Task: estimate the r²SCAN result for Ca2C3 (Fdd2, orthorhombic).
Answer: me*[100] 0.31 m_e, b-axis electron effective mass 1.8 m_e and electron effective mass along c 1.8 m_e

Q: What does r²SCAN+rVV10 give for CsCaI2Cl (P4/mmm, tetragonal)?
A: The mn* parallel to the (001) plane is 0.42 m_e and the electron effective mass along c is 2.3 m_e.

Q: What does r²SCAN+rVV10 give for Cs3Pr2PmS6 (C2/m, monoclinic)?
A: The b-axis electron effective mass is 0.47 m_e, the me*[100] is 0.47 m_e and the out-of-plane (⊥ ab) electron effective mass m* is 0.61 m_e.

Q: What does r²SCAN+rVV10 give for Na3Sm2SbTe6 (C2/m, monoclinic)?
A: The effective electron mass at 4° to the ab-plane normal is 0.69 m_e, the me* at 4° from a is 1.0 m_e and the b-axis electron effective mass is 1.6 m_e.

Task: estimate the r²SCAN+U+rVV10 result for Tl2Cu2MnBr6 (C2/m, monoclinic).
Answer: b-axis electron effective mass 0.37 m_e, electron eff. mass (13° off the (100) normal) 0.58 m_e and electron effective mass me* at 13° from c 0.76 m_e

Task: estimate the r²SCAN result for LiNdBe2H8 (P-3, trigonal).
Answer: mn* parallel to the (001) plane 0.55 m_e and electron effective mass along c 3.4 m_e

Q: What does r²SCAN give for glauberite (Na2Ca(SO4)2)?
A: The b-axis electron effective mass is 0.52 m_e, the electron eff. mass (5° off the (100) normal) is 0.53 m_e and the electron effective mass me* at 5° from c is 0.59 m_e.

Task: estimate the r²SCAN result for LiO2 (Pbca, orthorhombic).
Answer: me*[100] 1.6 m_e, electron effective mass along c 28 m_e and b-axis electron effective mass 36 m_e

Task: estimate the r²SCAN+rVV10 result for Ba4SeS3 (P2/m, monoclinic).
Answer: electron effective mass along c 0.43 m_e, b-axis electron effective mass 0.75 m_e and me*[100] 0.79 m_e

Task: estimate the r²SCAN+rVV10 result for C12H12AgN3O3S (P-1, triclinic).
Answer: electron effective mass me* at 9° to [1−11] 2.9 m_e, electron effective mass me* at 23° to [1−1−1] 12 m_e and electron effective mass me* at 28° to [11−1] 28 m_e

Task: estimate the r²SCAN result for KGeON (Pca21).
Answer: electron effective mass along c 0.30 m_e, me*[100] 0.35 m_e and b-axis electron effective mass 0.51 m_e

Task: estimate the r²SCAN+U+rVV10 result for NaCa2MnCl8 (P2/m, monoclinic).
Answer: b-axis electron effective mass 9.3 m_e

Task: estimate the r²SCAN+U result for CsUI6 (R-3, rhombohedral).
Answer: mn* parallel to the (001) plane 6.8 m_e and electron effective mass along c 4.7 m_e

Task: estimate the r²SCAN+rVV10 result for C22H17P (P21, monoclinic).
Answer: b-axis electron effective mass 0.76 m_e

Task: estimate the r²SCAN+rVV10 result for C4N4S4Cl2 (Pbca, orthorhombic).
Answer: electron effective mass along c 1.2 m_e, b-axis electron effective mass 1.7 m_e and me*[100] 7.6 m_e

Task: estimate the r²SCAN+U result for CaVF4 (I41md, tetragonal).
Answer: mn* parallel to the (001) plane 0.59 m_e and electron effective mass along c 0.60 m_e

Task: estimate the r²SCAN+U result for hodgkinsonite (Zn2MnSiO4(OH)2).
Answer: me* at 2° from a 0.50 m_e and effective electron mass m*e (⊥ to that direction) 0.40 m_e

Q: What does r²SCAN+U+rVV10 give for Ca2MnBr6 (C2/m)?
A: The b-axis electron effective mass is 0.66 m_e.

Task: estimate the r²SCAN+rVV10 result for C7H8N4S (P21, monoclinic).
Answer: b-axis electron effective mass 2.7 m_e and me*[100] 13 m_e

Task: estimate the r²SCAN result for Sr2TiO(PO4)2 (Cc, monoclinic).
Answer: electron effective mass along [101] 1.4 m_e and electron effective mass me* at 5° to [10−1] 8.5 m_e

Q: What does r²SCAN+rVV10 give for Rb3LiPa2Te6 (C2/m)?
A: The me* at 2° from a is 16 m_e, the b-axis electron effective mass is 20 m_e and the effective electron mass at 2° to the ab-plane normal is 25 m_e.

Task: estimate the r²SCAN result for CaMg2WO6 (R3, rhombohedral).
Answer: mn* parallel to the (001) plane 5.9 m_e and electron effective mass along c 4.6 m_e

Task: estimate the r²SCAN result for CsRb(BH4)2 (R-3m, rhombohedral).
Answer: mn* parallel to the (001) plane 0.61 m_e and electron effective mass along c 0.64 m_e

Q: What does r²SCAN+U+rVV10 give for NaCdVCl6 (P-31c, trigonal)?
A: The mn* parallel to the (001) plane is 9.3 m_e and the electron effective mass along c is 14 m_e.